DFT results

| Compound | Space group | Case | Functional | Heat of formation [eV atom⁻¹] |
|---|---|---|---|---|
| LuPt2Cu | Fm-3m | - | r²SCAN | -0.77 |
| hexagonal VRbBr3 | P63/mmc | - | r²SCAN+U | -1.56 |
| hexagonal ZnAgTi | P63/mmc | - | r²SCAN | -0.06 |
| monoclinic Mn3BaO4 | P21 | - | r²SCAN+U | -2.13 |
| tetragonal Mo13Ba4O14N7 | P4/mmm | no spin | r²SCAN | -1.73 |
| cubic Sr2TlRbF6 | Fm-3m | - | r²SCAN0 | -3.44 |
| CuNbO3 | C2/m | - | r²SCAN | -2.13 |
| hexagonal NbCsBr3 | P63/mmc | - | r²SCAN+rVV10 | -1.40 |
| orthorhombic Sn2MgF6 | Fdd2 | - | r²SCAN | -2.83 |
| trigonal Si2O3ClF | P3 | - | vdW-DF-cx | -2.62 |
| orthorhombic cadmium metaborate | Pca21 | - | r²SCANh | -2.24 |
| OsTe2 | Pa-3 | - | r²SCAN+rVV10 | -0.15 |